{"formula": "fivefold site of ScF3(100)", "case": "reaction Sc* + 3 F* + 3 CH4(g) → Sc vacancy + Sc(CH3)3(g) + 3 HF(g) at a top Sc atom (originally bonded to 5 F), 1.62 nm² slab cell", "xc": "RPBE//r2SCAN+rVV10", "remark": "r2SCAN+rVV10 missed its lab check on which materials etch; the vacancy's form may be peculiar to r2SCAN+rVV10", "overall ΔE per removed atom [eV]": 12.55}
{"formula": "zinc-blende BP", "sg": "F-43m", "case": "As on B's site, neutral, 1e20 defects/cm³", "xc": "r2SCAN + T-matrix and Boltzmann transport", "remark": "this method missed its lab check; rough, as its electronic state depends on the k-points", "mean phonon relaxation rate due to defect scattering at 1.5 THz [ns⁻¹]": 0.46, "mean phonon relaxation rate due to defect scattering at 2 THz [ns⁻¹]": 2.0, "mean phonon relaxation rate due to defect scattering at 3 THz [ns⁻¹]": 72, "mean phonon relaxation rate due to defect scattering at 4 THz [ns⁻¹]": 270, "mean phonon relaxation rate due to defect scattering at 6 THz [ns⁻¹]": 80, "mean phonon relaxation rate due to defect scattering at 8 THz [ns⁻¹]": 120}
{"formula": "α-Al2O3", "sg": "R-3c", "case": "Sb on Al's site, charge -3, spin 1/2, about C1 symmetry", "xc": "PBEsol on HSE06 geometries", "remark": "this charge is never the stable one", "summed spin population Σρ(Al) [electrons]": 0.15, "summed spin population Σρ(O) [electrons]": 0.47, "summed spin population Σρ(Sb) [electrons]": 0.38}
{"formula": "N on O's site in amorphous In-Ga-Zn oxide (In:Ga:Zn = 5:1:6)", "case": "at an O site originally bonded to Ga at 1.82 Å, Zn at 1.85 Å, In at 2.06 Å", "xc": "HSE06", "remark": "a learned potential made the glass; not checked against measurements, and a related check on crystals missed; the RPA puts such levels lower in energy; one site in one model", "charge-state transition level (+/-) under the CBM [eV]": 0.45}